Simulation summary

Formula & Symmetry & Functional & Result & experiment \\
\hline
orthorhombic BaSbO$_2$I & Cmcm & hybrid DFT (HSE06) & computed least direct gap 3.70 eV; computed band gap with spin-orbit coupling 3.55 eV; computed least direct gap with spin-orbit coupling 3.67 eV & - \\
hexagonal Li$_{10}$N$_3$At & P$\bar{6}$m2 & DFT (r2SCAN) & mean Bader charge (Li) 0.86 e; mean Bader charge (N) -2.51 e; mean Bader charge (At) -1.03 e & - \\
CUBICON-type Na$_3$VP$_3$O$_9$N & - & r²SCAN+U & mean Bader charge (Na) 0.91 e; mean Bader charge (V) 2.05 e; mean Bader charge (P) 3.80 e; mean Bader charge (O) -1.55 e; mean Bader charge (N) -2.22 e & - \\
Mg3Pd2Ag3 & P-62m & DFT (r2SCAN) & interband ε2 (3 eV) 6.7; interband ε2 (5 eV) 3.2 & - \\
monoclinic TlBiF$_4$ & P2$_1$/m & r²SCAN with spin–orbit coupling & valence spin splitting 0.00 meV; valence spin splitting coefficient α 0.00 eV Å; conduction spin splitting 0.00 meV; conduction spin splitting coefficient α 0.00 eV Å & - \\
KBeAlH6 & P312 & DFT (r2SCAN) & electron density of states mass 0.61 m_e; effective density of conduction states at 300 K 1.2e+19 per cm³; distance to the next conduction band 1.64 eV; hole mass 2.8 m_e; hole density of states mass 6.5 m_e; effective density of valence states at 300 K 4.2e+20 per cm³ & - \\
tetragonal Ni$_6$GeSb & P4/mmm & DFT (r2SCAN) & plasma frequency 3.08 eV; rms Fermi velocity 3.11 ×10⁵ m/s; resistivity times mean free path 17.2 ×10⁻¹⁶ Ω m²; lowest plasma frequency 2.76 eV; highest plasma frequency 3.23 eV; resistivity times mean free path along best axis 15.7 ×10⁻¹⁶ Ω m² & - \\
Ca3Pt3Al & Cmcm & DFT (r2SCAN) & bulk modulus 77 GPa & - \\
tetragonal Cs$_3$Pd$_2$Cl$_7$ & I4/mmm & r²SCAN+rVV10 & nearest neighbours (Pd–Cl) 2.49 Å; nearest neighbours (Cs–Cl) 3.46 Å & - \\
Ba(H2PO4)2 & Pccn & DFT (r2SCAN) & formation energy -2.09 eV/atom & Ba(H2PO4)2 (phase not stated): formation enthalpy = -749.6 kcal/mol (298 K) \\
orthorhombic NpNiSn & Pnma & DFT (r2SCAN) & computed band gap with spin-orbit coupling 0.00 eV & - \\
hexagonal Ca$_2$Zn$_6$Sn$_3$ & P$\bar{6}$2m & DFT (r2SCAN) & absorption of a small sphere in water (400 to 700 nm) 7.9 μm²/μm³; absorption of a small sphere in water (700 to 1350 nm) 3.8 μm²/μm³ & - \\